1. hydroxylated monoclinic ZrO2(001), with 7.5 bridging OH per nm², reaction O-H* + Hf(NEtMe)4 → O-Hf(NEtMe)3* + HNEtMe (first ligand exchange), 1.07 nm² cell: RPBE//r2SCAN+rVV10 (remark: r2SCAN+rVV10 missed its lab check on barriers; crowded by its periodic images) transition-state energy above the adsorbed reactants -0.07 eV, ΔE_TS (vs. separated reactants) 1.73 eV, reverse energy barrier from the product state before desorption 0.29 eV
2. hydroxylated α-cristobalite SiO2(101) with 4.9 single silanols per nm², reaction O-SiH2(NHtBu)* + H → O-SiH2* + tBuNH2 (ligand's removal by a hydrogen atom; following O-H* + SiH2(NHtBu)2 → O-SiH2(NHtBu)* + tBuNH2; the grafted Si is bonded to one O of the surface), 1.63 nm² cell: HSE06-D3(BJ)//r2SCAN+rVV10 (remark: not checked against measurements; the saddle covers only part of the step) transition-state energy relative to the adsorbed state 0.47 eV, energy of the transition state above the separated reactants 0.44 eV, energy barrier of the reverse surface reaction, from adsorbed products 0.10 eV, overall energy barrier including desorption (largest rise from any state to a later one) 0.57 eV
3. bare Cu(111) surface, reaction Si(nBu)(OH)3 → Si(nBu)(OH)2* + OH* (Si(nBu)(OH)3 = butyltrihydroxysilane), 0.88 nm² cell: optB88-vdW//r2SCAN+rVV10 (remark: r2SCAN+rVV10 missed its lab check on barriers; crowded by its periodic images) ΔE‡ (from the adsorbed state) 1.44 eV
4. Ge(100)-(2×1), with one Br on each dimer atom, etch step (*Ge)2GeBr2 + HF(g) → (*Ge)GeBr2F + *GeH (HF breaking the Ge-Ge back bond; once the site has reacted with 1 Br2), 1.28 nm² cell: r2SCAN+rVV10 (remark: this method missed its lab check on barriers; a barrierless path may exist; a higher saddle may lie on the way; includes the strain of a crowded layer; other bonds change too; the saddle covers only a later part of the step) intrinsic activation barrier (referenced to the adsorbed reactants) 0.86 eV, ΔE_TS vs. isolated reactants 0.57 eV, ΔE‡_overall (maximum of E_j − E_i with state j after state i) 0.86 eV